LuO3 (Cmcm), +2% biaxial strain in the (001) plane by r2SCAN → calculated VBM–CBM gap 0.0 eV
AlInN3Sc (P3m1, no. 156) by HSE06 → electron effective mass m* 0.53 m0
HfScTa4 (F-43m, no. 216) by PET-OMat-S (machine-learned potential) (remark: without LO-TO splitting) → highest optical phonon frequency at Γ 203 1/cm
Al5As3In2Sb4 (R3m, no. 160), at p = 2 GPa by LC-ωPBE+SOC → calculated Eg (direct) 5.467 eV
SrLa2Te2F4 (I4/mmm) by BLYP → electron effective mass m* 0.68 m0
Cs3RbPb4Br12 (Pm) by r2SCAN-L (remark: doubtful: it includes the strain energy of another functional's geometry) → E_form -1.6 eV per atom
HfZrO4 (HZO) (Pmn2_1, no. 31) by r2SCAN → lowest ω_opt(Γ) (< 0 if imaginary) 89.37 1/cm, average high-frequency dielectric constant 5.539, n∞ (orientational average) 2.354
At2Cd (R-3m, no. 166) by PET-MAD-S 1.6+D3(BJ) (machine-learned potential) → modulus of rigidity (Hill average) 9.26 GPa, Hill-averaged Young's modulus 23.78 GPa, c11 34.74 GPa, c12 14.73 GPa, c13 10.81 GPa, c33 26.04 GPa
A15 W3Si (Pm-3n) by r2SCAN → E_form -0.1 eV per atom
BaSi2 (barium disilicide) (P6/mmm, no. 191), -3% (11-20) biaxial strain by MS-B86bl → electronic density of states near the Fermi level (within about 0.2 eV) 0.535 states/eV per atom, average band velocity magnitude at EF 5.689 10⁵ m/s, average in-plane stress (σxx + σyy)/2 (tensile > 0) -3.524 GPa
Al2AsGaP2 (P3m1, no. 156) by PBEsol (remark: without LO-TO splitting) → highest optical phonon frequency at Γ 432 1/cm
CaRuCu2 (R3m) by PET-OMat-S (machine-learned potential) → bulk modulus B0 62 GPa
C5P4 (R3c, no. 161), at p = 0.5 GPa by r2SCAN+D3(BJ) (remark: without LO-TO splitting) → highest optical phonon frequency at Γ 1557 1/cm
2H-tungsten diselenide by HSE06+D3 → lowest ω_opt(Γ) (< 0 if imaginary) 20.75 1/cm
PdTe2 (P-3m1) by rVV10 → lowest ω_opt(Γ) (< 0 if imaginary) 68.62 1/cm
LiMgGaO3 (Imm2) by MVS (remark: doubtful) → hole effective mass (harmonic mean over directions) 1.558 m0